[r2SCAN+rVV10] triclinic SeS(001) (#1), top layer half a plane of Se, then S, S, Se and S, from the bulk band edges: IP = 5.32 eV
[r²SCAN] tetragonal perovskite HfSrO3(100), top layer O, then SrHfO, from the bulk band edges: IP = 6.52 eV
[r2SCAN+rVV10] cubic AuSrBaAs(331) (#216), top layer half a plane of Au, then Ba, from the bulk band edges: IP = 3.18 eV
[HSE06] triclinic WCuO4(110) (#2), top layer O, then WO, from the bulk band edges: IP = 8.88 eV